Simulation summary

Calculations on PtPd2Y3 in P2_1/m, no. 11 with DFT (r2SCAN) yield a C44 of 38.5 GPa, a C55 of 30.3 GPa, a C66 of 42.4 GPa, a C15 of 3.5 GPa, a C25 of 1.1 GPa and a C35 of 1.6 GPa.